- LaAlTa2O8 (lanthanum aluminum tantalum oxide) in Cm, monoclinic, neutral Vac_Ta center (site 1 of 2), 24-atom cell, chemical potentials of the pure elements: PBEsol (remark: doubtful) energy of formation 14.67 eV
- Hg3ZnS2Se2 in Cmm2, orthorhombic, neutral Vac_S center, 32-atom cell, chemical potentials of the pure elements: PBEsol energy of formation 1.66 eV
- RuAgCuO4 (ruthenium silver copper oxide) in Imma, orthorhombic, neutral Vac_Ag center, 28-atom cell, chemical potentials of the pure elements: r²SCAN energy of formation 1.14 eV
- Ta3B2As in P63/mmc, hexagonal, neutral As_B center, 36-atom cell, chemical potentials of the pure elements: N12 (remark: doubtful: it includes the strain energy of another functional's geometry) energy of formation 1.94 eV
- Ba5RhAu2 intermetallic in Pbam, orthorhombic, neutral Vac_Rh center, 32-atom cell, chemical potentials of the pure elements: HSE06 (remark: doubtful: it includes the strain energy of another functional's geometry) energy of formation 1.15 eV
- Ca2AlGeAs in P-1, triclinic, neutral Vac_Ca center (8-fold site), 30-atom cell, chemical potentials of the pure elements: SCAN+rVV10 (remark: doubtful: it includes the strain energy of another functional's geometry) energy of formation 3.38 eV
- Cu2In2SiS6 in Cc, monoclinic, neutral Vac_Cu center (site 2 of 2), 44-atom cell, chemical potentials of the pure elements: r²SCAN+rVV10 (remark: doubtful: it includes the strain energy of another functional's geometry) energy of formation 0.88 eV
- K2H6SnO6 in R-3, rhombohedral, neutral Vac_Sn center, 60-atom cell, chemical potentials of the pure elements: r²SCAN energy of formation 8.99 eV
- Ga7AsSb6 in Imm2, orthorhombic, neutral As_Sb center (site 2 of 3), 28-atom cell, chemical potentials of the pure elements: r²SCAN energy of formation -0.27 eV
- La2Rh3Ge in R-3m, neutral Rh-on-Ge antisite, 24-atom cell, from the pure elements: r²SCAN energy of formation 0.92 eV
- K3H2GeNO3 in P-1, triclinic, neutral Vac_H center (site 2 of 2), 40-atom cell, chemical potentials of the pure elements: BEEF-vdW (remark: doubtful: it includes the strain energy of another functional's geometry) energy of formation 2.19 eV
- MgPt9Al2 intermetallic in P4/mmm, tetragonal, neutral Vac_Al center, 48-atom cell, chemical potentials of the pure elements: PBEsol (remark: doubtful) energy of formation 3.75 eV
- YbCo2 intermetallic in Fd-3m, cubic, neutral Vac_Co center, supercell of 24 atoms, under cobalt-rich conditions: PBEsol (remark: doubtful) energy of formation 1.78 eV
- BaLaMn2S5 (barium lanthanum manganese sulfide) in P4/mmm, tetragonal, neutral Vac_S center (site 1 of 2), 36-atom cell, chemical potentials of the pure elements: r²SCAN+rVV10 (remark: not the ground state; doubtful) energy of formation 2.47 eV
- Cd5ZnSeTe5 in Cm, neutral Cu interstitial, 36-atom cell, from the pure elements: HSE06 (remark: doubtful: it includes the strain energy of another functional's geometry) energy of formation 1.74 eV
- Nb14WZn intermetallic in P4/mmm, tetragonal, neutral Vac_Nb center (site 2 of 5), 32-atom cell, chemical potentials of the pure elements: PBEsol energy of formation 2.62 eV
- HfTi5C3 (hafnium titanium carbide) in C2/m, monoclinic, neutral Vac_Ti center (site 3 of 4), 36-atom cell, chemical potentials of the pure elements: r²SCAN+D3(BJ)-ATM energy of formation 5.22 eV
- TiIrGe (titanium iridium germanide) in P-62c, hexagonal, neutral Vac_Ti center, 36-atom cell, chemical potentials of the pure elements: HSE06 (remark: doubtful: it includes the strain energy of another functional's geometry) energy of formation 3.92 eV
- Ga5AlN6 (gallium aluminum nitride) in C222, orthorhombic, neutral Vac_Ga center (site 2 of 3), 24-atom cell, chemical potentials of the pure elements: r²SCAN (remark: doubtful: the cell isn't fully relaxed) energy of formation 7.28 eV
- GaAl6P2As5 in Imm2, neutral Al interstitial, 28-atom cell, from the pure elements: PBEsol energy of formation 2.67 eV
- Cd3Zn2SSe4 in Cm, neutral Se interstitial, 30-atom cell, from the pure elements: r²SCAN+D3(BJ)-ATM energy of formation 1.68 eV
- Fe3Co2PtNi6 intermetallic in Pmm2, orthorhombic, neutral Fe_Pt center, 48-atom cell, chemical potentials of the pure elements: SevenNet-0 (machine-learned potential) energy of formation 0.22 eV
- MgV4AlC2 (magnesium vanadium aluminum carbide) in P-6m2, hexagonal, neutral Al_V center (site 1 of 2), 32-atom cell, chemical potentials of the pure elements: r²SCAN energy of formation 1.48 eV
- SiSn in Pmm2, neutral O interstitial, 24-atom cell, Si-rich: r²SCAN energy of formation -3.52 eV